Computed values

PBEsol gives a neutral Ba interstitial in BaRhBiO6 (P312) (27-atom cell) a net spin magnetisation per cell of 4 μ_B and a largest on-site spin moment of 0.657 μ_B.

LDA gives the (110) surface of Hf2ZrNi (P4/mmm) (4.5 Å film) an electronic density of states near the Fermi level (within about 0.2 eV) of 1.138 states/eV per atom.

r²SCAN+D3(BJ) predicts that substitutional titanium on the vanadium site (Ti_{V}) in tetragonal VLiN2 (#122) (1 in 10) has a net spin magnetisation per cell of 1 μ_B and a largest on-site spin moment of 0.059 μ_B.

PBEsol gives monoclinic Ga6In2N7Sb (#6) an electronic density of states near the Fermi level (within about 0.4 eV) of 0.105 states/eV per atom.

LDA predicts that orthorhombic Ti3C2N (#71) (remark: doubtful: it includes the strain energy of another functional's geometry) has a formation energy of -1.38 eV per atom.

HSE06 gives tetragonal Ru2YGe2 (#139) (remark: doubtful: it includes the strain energy of another functional's geometry) a formation energy of -0.82 eV per atom.

r2SCAN gives monoclinic InAl3Sc2Te8 (#12) an average distance d_avg from In to the 4 nearest atoms of 3.011 angstrom and an average distance d_avg from Al to the 4 nearest atoms of 2.731 angstrom.

LDA gives V substituting for Ti in Ti2Ru (I4/mmm) (1 in 18) an electronic density of states near the Fermi level (within about 0.4 eV) of 0.957 states/eV per atom.

r2SCAN gives a neutral yttrium vacancy (VY) in cubic GaYF6 (#225) (32-atom cell) a net spin magnetisation per cell of 3 μ_B and a largest on-site spin moment of 0.413 μ_B.

MACE-MPA-0 (machine-learned potential) predicts that CuInO3 (R3m) has a formation energy of -1.11 eV per atom.

r²SCAN-L gives Zr substituting for Ca (next to 4 Au and 3 Pt) in Ca2PtAu (Amm2) (1 in 12) (remark: doubtful: it includes the strain energy of another functional's geometry) an energy of substitution of 0.76 eV.

r²SCAN+rVV10 gives substitutional silver on the strontium site (AgSr) (8-fold site) in orthorhombic Sn2Sr3O7 (#63) (1 in 6) an energy of substitution of 7.49 eV.

HSE06 gives monoclinic HfCu2S3(100) (#11) (18.1 Å film) a computed lowest direct bandgap of 1.466 eV.

HSE06 predicts that a neutral fluorine interstitial defect (F_{i}) in trigonal TiNb2Ba3O9 (#164) (30-atom cell, from the pure elements) (remark: doubtful: it includes the strain energy of another functional's geometry) has an energy of formation of -1.02 eV.

r²SCAN+D3(BJ)-ATM predicts that the (100) surface of RbAgInCl6 (C2) (3.5 Å film) has a work function of 6.38 eV.

OFR2 predicts that substitutional cadmium on the indium site (Cd_{In}) in orthorhombic VInMgO4 (#74) (1 in 4) (remark: doubtful: it includes the strain energy of another functional's geometry) has an energy of substitution of 0.70 eV.